Computed values

Crystal; Case; Method; Cubic anharmonic force as a percentage of the harmonic force at classical thermal displacements; Percent 4-phonon contribution to τ⁻¹ of heat-carrying phonons; Wave-like tunneling share of κL in percent
catamarcaite (Cu₆GeWS₈); evaluated at temperature T = 600 K; r2SCAN; 28; 19; 7